Q: What does r2SCAN+rVV10//rev-vdW-DF2 give for CH₃C(C)O* → CH₂C(C)O* + H* on Ru(10-15) (remark: the same calculation in rev-vdW-DF2 missed its lab check)?
A: The activation barrier from the adsorbed reactant is 0.34 eV.

Q: What does optB88-vdW//rev-vdW-DF2 give for the reaction BH2F* → BH2* + F* on Mo(110) (remark: the same calculation in rev-vdW-DF2 missed its lab check)?
A: The activation barrier from the adsorbed reactant is 0.60 eV and the energy of the transition state relative to the gas-phase reactant is -1.34 eV.

Task: estimate the rev-vdW-DF2 result for conversion of the ring species cyclo[CH₂CH₂CHCHCH₂CHCHCH]* to cyclo[CCH₂CH₂CHCHCH₂CHCH]* with release of H* onto Rh(211) (remark: this method missed its lab check).
Answer: activation barrier from the adsorbed reactant 0.34 eV

Q: What does optB88-vdW//rev-vdW-DF2 give for conversion of the ring species cyclo[C(CH₃)CH₂CH₂CH₂CH]* to cyclo[C(CH₃)CH₂CH₂CHCH]* with release of H* onto Ir(111) (remark: the same calculation in rev-vdW-DF2 missed its lab check)?
A: The activation barrier from the adsorbed reactant is 0.55 eV and the energy of the transition state relative to the gas-phase reactant is -0.86 eV.

Task: estimate the r2SCAN+rVV10//rev-vdW-DF2 result for the surface reaction CHNH(ad) → CH(ad) + NH(ad) on Si-terminated MoSi₂(10-11) (hexagonal phase) (remark: the same calculation in rev-vdW-DF2 missed its lab check; the barrier may be too low, as DFT didn't follow the whole path).
Answer: activation barrier from the adsorbed reactant 1.20 eV